- fcc-Ir(111) + 1 C adatom/cell, 102 Å² surface supercell: DFT-r2SCAN mean Ir-C bond length between added atoms and the substrate 1.93 Å